SOGGA predicts that GaB3N2P2 (Imm2) (remark: doubtful: it includes the strain energy of another functional's geometry) has a ΔH_f of -0.06 eV atom⁻¹.

r2SCAN+D3(BJ) gives MgZn4SeTe4 (Imm2) a static dielectric constant ε_0 of 9.6.

rSCAN predicts that K2AuI (Fm-3m) has an electron effective mass m* of 0.42 m_0.

PBEsol+SOC predicts that SnSi3 (P-4m2) has an average volume per atom of 23.3 Å^3/atom.